Computed values

* Ce3InO [Pm-3m]: PBEsol density of states within about 0.2 eV of the Fermi energy 2.485 states/eV per atom, degree of spin polarisation around E_F 25.58 %, modulus of rigidity (Hill average) 51.39 GPa, Young's modulus E in the Hill approximation 127.7 GPa, elastic stiffness constant C11 168.4 GPa, elastic stiffness constant C12 39.93 GPa
* TaW2CN2 [No. 156]: rSCAN density of states within about 0.2 eV of the Fermi energy 0.306 states/eV per atom
* CaSn2AsBi [No. 156]: PBEsol density of states within about 0.2 eV of the Fermi energy 0.579 states/eV per atom
* Ti3Ir3GeSi2 [No. 189]: PBEsol density of states within about 0.2 eV of the Fermi energy 0.702 states/eV per atom